* t-ZrO2, +2% uniaxial strain along [110], other dimensions held: DFT (PBEsol) lowest optical phonon frequency at Γ (imaginary shown as negative) 83.92 1/cm, mean high-frequency relative permittivity 5.602, isotropically averaged refractive index n(λ → ∞) 2.367 [observed: ZrO2 (tetragonal, P42/nmc): refractive index = 2.05 (film, visible region, approximate); unstrained ZrO2 (tetragonal, P42/nmc): electronic permittivity = 4.9 (orientation average)]
* t-HfO2, +2% uniaxial strain along [001], other dimensions held: DFT (PBE) calculated electronic band gap 4.70 eV [observed: unstrained HfO2 (phase not stated): band gap = 5.9 eV]